First-principles data

Within HSE06+D3(BJ), zirconium replacing hafnium (Zr_Hf) in HfTiSnS6 (space group No. 156) (sublattice concentration 1/4) is found to have a calculated maximum gap around the Fermi energy of 1.079 eV and a calculated HOMO-LUMO energy gap ΔEHL of 1.079 eV.